Simulation summary

[DFT (r2SCAN)] SrPtP [I41md, tetragonal]: net spin moment = 0.00 μB per atom
[DFT (r2SCAN)] Mg2NbGa2B4 [P-3m1, trigonal]: net spin moment = 0.00 μB per atom
[DFT (PBE)] SrPd2P2 [I4/mmm, tetragonal]: net spin moment = 0.00 μB per atom
[DFT (r2SCAN)] YCdF5 [C2/c, monoclinic]: net spin moment = 0.00 μB per atom
[DFT (r2SCAN)] Zr2As3Se [P4/nmm]: net spin moment = 0.00 μB per atom
[DFT (r2SCAN)] CsSrF3 [R-3c, rhombohedral]: net spin moment = 0.00 μB per atom
[DFT (PBE)] PtGeP [P213]: net spin moment = 0.00 μB per atom
[BEEF-vdW] TiTcGe [P-62m]: net spin moment = 0.00 μB per atom
[DFT (r2SCAN)] SmPdAu2 [P4/mmm] (remark: 4f moments left out): net spin moment = 0.00 μB per atom
[DFT (r2SCAN)] ordered W0.5Mo0.5O3 [Pmn21, orthorhombic]: net spin moment = 0.00 μB per atom
[DFT (r2SCAN)] RuRh2Ge2 [P-3m1, trigonal]: net spin moment = 0.00 μB per atom
[r2SCAN+rVV10] Al2SeS2 [I41md]: net spin moment = 0.00 μB per atom